[r2SCAN-D4/SMD//B3LYP-D4] Si–O bond cleavage in Si(OSiH3)(OH)2-OSiH3 (a cluster model of SiO2) by HF in aqueous solution, 2 additional explicit water molecules, 1 M etchant, associative mechanism (remark: this method missed its lab check): Gibbs energy barrier at 25 °C (largest rise from the reactants or any minimum reached first) = 55.2 kJ/mol, log10 of the Eyring rate per bond in s⁻¹ (25 °C, 1 mol/L of etchant) = 3.1
[ωB97M-V/SMD//B3LYP-D4] the aqueous cleavage of the Si-O bond of Si(OSiH3)2(CH3)-OSiH3 (a cluster model of a low-k organosilicate) by H2O2 (keeping its O-O bond), 3 further explicit waters, etchant at 1 mol/L, associative path (remark: this method missed its lab check): Gibbs energy barrier at 25 °C (largest rise from the reactants or any minimum reached first) = 110.8 kJ/mol, log10 of the Eyring rate per bond in s⁻¹ (25 °C, 1 mol/L of etchant) = -6.6, log10 of the second-order Eyring rate constant per bond in L mol⁻¹ s⁻¹ (25 °C, dilute limit) = -6.6
[DLPNO-CCSD(T)/CBS//B3LYP-D4 plus ωB97M-V/SMD solvation] the aqueous cleavage of the Si-Sn bond of SiH3-SnH3 (a cluster model of SiGeSn) by water, 3 further explicit waters, in pure water, direct path with no adduct (remark: this method missed its lab check): Gibbs energy barrier at 25 °C (largest rise from the reactants or any minimum reached first) = 84.9 kJ/mol, log10 of the Eyring rate per bond in s⁻¹ (25 °C, in pure water) = -2.1
[PBE0-D3(BJ)/SMD//B3LYP-D4] Ga–O bond cleavage in Ga(OH)2(H2O)-OGa(OH)2(H2O) (a cluster model of Ga2O3) by H2PO4⁻ in aqueous solution, with 3 extra explicit water molecules and 1 M etchant, route where the new group first attaches to the metal (remark: this method missed its lab check; the metal has fewer neighbors than in many solids, so may react far more easily than its film; the metal may hold too few waters; ωB97M-V's barriers on metals are below measured ones; forms with a further bridge, which can be much lower, were left out): Gibbs energy barrier at 25 °C (largest rise from the reactants or any minimum reached first) = 29.6 kJ/mol, log10 of the Eyring rate per bond in s⁻¹ (25 °C, 1 mol/L of etchant) = 7.6
[PBE0-D3(BJ)/SMD//B3LYP-D4] H3O⁺-promoted hydrolysis of the Si–Cl bond of SiCl(OH)2-Cl in aqueous acid, 3 additional explicit water molecules, 1 M etchant, associative mechanism (remark: this method missed its lab check; probably too high, as the hydronium must stay beside the bond): Gibbs energy barrier at 25 °C (largest rise from the reactants or any minimum reached first) = 69.8 kJ/mol, log10 of the Eyring rate per bond in s⁻¹ (25 °C, 1 mol/L of etchant) = 0.6
[ωB97M-V/C-PCM//B3LYP-D4] Si–Si backbond rupture by HF2⁻ in an aqueous medium at a Si(111) site modeled as a SiF-Si corner of a Si10 cage with H termination, 3 additional explicit water molecules, 1 M etchant, associative mechanism (remark: this method missed its lab check): Gibbs energy barrier at 25 °C (largest rise from the reactants or any minimum reached first) = 88.6 kJ/mol, log10 of the Eyring rate per bond in s⁻¹ (25 °C, 1 mol/L of etchant) = -2.7
[ωB97M-V/C-PCM//B3LYP-D4] aqueous cleavage of the Si-H bond of Si(SiH3)(CH3)(OH)-H (a cluster model of silicon with carbon) by HF, 3 additional explicit water molecules, 1 M etchant, associative mechanism (remark: this method missed its lab check): Gibbs energy barrier at 25 °C (largest rise from the reactants or any minimum reached first) = 77.3 kJ/mol, log10 of the Eyring rate per bond in s⁻¹ (25 °C, 1 mol/L of etchant) = -0.7
[ωB97M-V/SMD//B3LYP-D4] the aqueous cleavage of the Si-O bond of Si(CH3)3-OSiH3 (a cluster model of a low-k organosilicate) by water (helped by HF), 3 further explicit waters, etchant at 1 mol/L, direct path with no adduct (remark: this method missed its lab check): Gibbs energy barrier at 25 °C (largest rise from the reactants or any minimum reached first) = 108.2 kJ/mol, log10 of the Eyring rate per bond in s⁻¹ (25 °C, 1 mol/L of etchant) = -6.2, log10 of the second-order Eyring rate constant per bond in L mol⁻¹ s⁻¹ (25 °C, dilute limit) = -6.2
[ωB97M-V/C-PCM//B3LYP-D4] NH3-mediated Ga–N bond hydrolysis in Ga(OH)2(H2O)–NHGa(OH)2(H2O) (GaN cluster model) in water, microsolvated by 3 additional H2O, c(etchant) = 1 mol/L, bond hydrolysis (remark: this method missed its lab check; the metal has fewer neighbors than in many solids, so may react far more easily than its film; the metal may hold too few waters; ωB97M-V's barriers on metals are below measured ones; forms with a further bridge, which can be much lower, were left out): Gibbs energy barrier at 25 °C (largest rise from the reactants or any minimum reached first) = 54.1 kJ/mol, log10 of the Eyring rate per bond in s⁻¹ (25 °C, 1 mol/L of etchant) = 3.3
[r2SCAN-D4/SMD//B3LYP-D4] the aqueous cleavage of the Si-O bond of Si-OH at a corner of the cube Si8O12, whose other corners bear H (a cluster model of SiO2) by HF, 3 further explicit waters, etchant at 1 mol/L, associative path (remark: this method missed its lab check): Gibbs energy barrier at 25 °C (largest rise from the reactants or any minimum reached first) = 48.1 kJ/mol, log10 of the Eyring rate per bond in s⁻¹ (25 °C, 1 mol/L of etchant) = 4.4
[ωB97M-V/C-PCM//B3LYP-D4] OH⁻-mediated Si–O bond scission in aqueous Si(OH)3-OAl(OH)2(H2O) (a molecular model of aluminum silicate), explicit solvation by 3 further H2O, 1 mol dm⁻³ etchant, associative mechanism as an alternative to the lowest route found (remark: this method missed its lab check; the metal has fewer neighbors than in many solids, so may react far more easily than its film; the metal may hold too few waters; forms with a further bridge, which can be much lower, were left out): Gibbs energy barrier at 25 °C (largest rise from the reactants or any minimum reached first) = 122.4 kJ/mol
[PBE0-D3(BJ)/SMD//B3LYP-D4] Ge–Si bond cleavage in GeHF2-SiH3 (a cluster model of SiGe) by HF in aqueous solution, 1 M etchant, +3 explicit H2O, direct reaction, no adduct formed (remark: this method missed its lab check; ωB97M-V's barriers for Ge and SiGe are far above those from measured etch rates): Gibbs energy barrier at 25 °C (largest rise from the reactants or any minimum reached first) = 181.4 kJ/mol, log10 of the Eyring rate per bond in s⁻¹ (25 °C, 1 mol/L of etchant) = -19.0
[r2SCAN-D4/SMD//B3LYP-D4] hydrolytic splitting of the silicon–oxygen bond of Si(CH3)3-OSi(CH3)3 with water as solvent, 3 additional explicit water molecules, pure water, direct pathway without an adduct (remark: this method missed its lab check): Gibbs energy barrier at 25 °C (largest rise from the reactants or any minimum reached first) = 150.0 kJ/mol, log10 of the Eyring rate per bond in s⁻¹ (25 °C, in pure water) = -13.5
[r2SCAN-D4/SMD//B3LYP-D4] the aqueous oxidation of the Si-C bond of SiF3-CH3 (a cluster model of a low-k organosilicate) by H2SO5, 3 further explicit waters, etchant at 1 mol/L, its parts already together, multistep oxidation (remark: this method missed its lab check; B3LYP-D4 and ωB97M-V disagree, so the saddle may be misplaced): Gibbs energy barrier at 25 °C (largest rise from the reactants or any minimum reached first) = 97.6 kJ/mol, log10 of the Eyring rate per bond in s⁻¹ (25 °C, 1 mol/L of preassociated etchant) = -4.3
[r2SCAN-D4/SMD//B3LYP-D4] Ga-P bond breaking by H2O in the water-solvated Ga(OH)2(H2O)-PH2 cluster model of GaP, extra explicit H2O: 6, medium: pure water, reaction: hydrolysis (remark: this method missed its lab check; the metal has fewer neighbors than in many solids, so may react far more easily than its film; the metal may hold too few waters; ωB97M-V's barriers on metals are below measured ones): Gibbs energy barrier at 25 °C (largest rise from the reactants or any minimum reached first) = 51.4 kJ/mol, log10 of the Eyring rate per bond in s⁻¹ (25 °C, in pure water) = 3.8
[PBE0-D3(BJ)/SMD//B3LYP-D4] OH⁻-induced splitting of the Si–N bond of the water-solvated silicon nitride cluster Si(NH2)2(OH)-NHSiH3, explicit solvation by 3 further H2O, 1 mol dm⁻³ etchant, associative mechanism as an alternative to the lowest route found (remark: this method missed its lab check; ωB97M-V's Si-N barriers are far below those from measured etch rates): Gibbs energy barrier at 25 °C (largest rise from the reactants or any minimum reached first) = 62.5 kJ/mol